First-principles data

## ZnMg$_6$O$_7$ (R$\bar{3}$m), at 2 GPa
PET-OMat-S (machine-learned potential) results
average volume per atom: 9.6 Å^3/atom